{"compound": "4H-SiC", "space_group": "P6₃mc, hexagonal", "system": "point defect W_Si, 4H, Si(k) site, neutral charge state, 2 unpaired electrons, direction-averaged", "method": "r²SCAN + T-matrix and Boltzmann transport", "remark": "this method missed its lab check; leaves out scattering by the defect's spin or reorientation", "threshold defect concentration (lowering the lattice thermal conductivity at 300 K by 10%) [cm⁻³]": 1e+18, "threshold defect concentration (lowering the lattice thermal conductivity at 300 K by 50%) [cm⁻³]": 3.2e+19}